First-principles data

| formula | symmetry | case | method | remark | result |
|---|---|---|---|---|---|
| ZrCuSiAs-type LaZnAsO | P4/nmm | - | r2SCAN+rVV10 | - | energy of formation -2.14 eV/atom |
| MoPdCoNiGe2 | P4mm | 2 + 2 superlattice | PET-OMat-S (machine-learned potential) | - | volume 13.9 Å³/atom |
| HgGeSb2 | I-42d | - | SevenNet-l3i5 (machine-learned potential) | - | bulk modulus 35 GPa |
| Lu2NiIrAl4 | Amm2 | 1 + 1 superlattice | PBEsol+DMFT | - | largest lasting moment of a d shell in the paramagnet 0.024 μB; largest instantaneous moment of a d shell 0.980 μB; mass enhancement of the quasiparticles 1.024 |
| YSn | Cmcm | - | DFT-LDA | doubtful: it includes the strain energy of another functional's geometry | energy of formation -0.83 eV/atom |
| RbO | Cmce | - | mBEEF | - | median energy of the optical transitions 10.62 eV |
| Ti2C | P-3m1 | - | r2SCAN meta-GGA | - | lattice constant a 3.059 Å; lattice constant c 4.915 Å; density 4.491 g/cm³; mean distance to the nearest neighbour 2.113 Å; mean distance from Ti to its 3 nearest neighbours 2.113 Å |
| AgAuCu4 | C2/m | 2 + 2 superlattice | MACE-MPA-0 (machine-learned potential) | - | energy of formation 0.03 eV/atom |